Computed values

monoclinic hafnium(IV) oxide (No. 14), V_O–Nb_Hf complex, O site with 4 Hf ligands, mean bond length 2.20 Å, net spin moment 1 μB when the charge is 0 and 2 μB when it is -1 by DD-r2SCAN (remark: such values missed their lab check) → emission width at 0 K (electron capture at charge 0) 0.50 eV